| formula | symmetry | system | theory | remark | result |
|---|---|---|---|---|---|
| monoclinic H6AlO4Br | C2/c | S at the Br position, 1 in 4 | r²SCAN | - | net spin moment of the cell 1 μB; largest spin moment on one atom 0.609 μB |
| monoclinic LiFeW2O8 | C2/c | neutral W vacancy defect, 48-atom cell | r2SCAN+rVV10 | not the ground state | net spin moment of the cell 14 μB; largest spin moment on one atom 3.173 μB |
| FrRbSb3 | Fmmm | Si substituting for Sb (site 1 of 2), 1 in 18 | GGA-PBEsol | doubtful: the moment doesn't fit the electron count, so bands are partly filled on this k-mesh | net spin moment of the cell 0.705 μB; largest spin moment on one atom 0.090 μB |
| scheelite-type scandium orthovanadate | I41/a | Cu at the vanadium position, 1 in 10 | r2SCAN+D3(BJ)-ATM | - | net spin moment of the cell 4 μB; largest spin moment on one atom 1.036 μB |
| KAs4O6Br | P6/mmm | neutral As vacancy, 36-atom cell | GAM | doubtful: the run may have ended in a false, metastable or unconverged electronic or spin state | net spin moment of the cell 2.971 μB |
| cubic elpasolite Cs2KInCl6 | - | Cd at the In position, 1 in 4 | r2SCAN+rVV10 | - | net spin moment of the cell 1 μB; largest spin moment on one atom 0.127 μB |
| monoclinic BaSr2CaTe4 | P2/m | Sb at the Te position (next to 1 Ba, 2 Ca and 3 Sr), 1 in 16 | GGA-PBEsol | doubtful: the moment doesn't fit the electron count, so bands are partly filled on this k-mesh | net spin moment of the cell 0.664 μB; largest spin moment on one atom 0.294 μB |
| fergusonite lanthanum orthoniobate | C2/c | Ta at the La position, 1 in 4 | TASK | - | net spin moment of the cell 2 μB; largest spin moment on one atom 0.776 μB |
| wurtzstannite copper zinc silicon selenide | - | Sb at the Si position, 1 in 4 | optB86b-vdW | doubtful: the moment doesn't fit the electron count, so bands are partly filled on this k-mesh | net spin moment of the cell 0.591 μB; largest spin moment on one atom 0.068 μB |
| cubic stannous telluride | - | Ti at the Sn position, 1 in 16 | PBEsol+SOC | doubtful: the moment doesn't fit the electron count, so bands are partly filled on this k-mesh | net spin moment of the cell 1.736 μB; largest spin moment on one atom 1.320 μB; largest orbital moment on one atom, in size 0.207 μB |
| monoclinic Rb2TeN2 | C2/c | neutral Te vacancy defect, 30-atom cell | HLE17 | - | net spin moment of the cell 2 μB; largest spin moment on one atom 0.178 μB |
| monoclinic Ba2CN2BrI | Cm | neutral N on the Br site, 28-atom cell | GGA-PBEsol | doubtful: it relaxed to a cell whose proportions differ from the given one's by over 8% | net spin moment of the cell 2 μB; largest spin moment on one atom 1.669 μB |
| triclinic VMo2S4 | P-1 | W at the Mo position, 1 in 8 | GGA-PBEsol | - | net spin moment of the cell 0.048 μB |
| rhombohedral KNa2YI6 | R3 | neutral interstitial H, 30-atom cell | optB88-vdW | - | net spin moment of the cell 1 μB; largest spin moment on one atom 0.313 μB |
| β-chromic arsenate | - | Pb at the Cr position, 1 in 8 | GGA-PBEsol | - | net spin moment of the cell 20 μB; largest spin moment on one atom 2.501 μB |
| Mg2PN3 | Cmc21 | Au substituting for P, 25% Au | rSCAN | - | net spin moment of the cell 2 μB; largest spin moment on one atom 0.476 μB |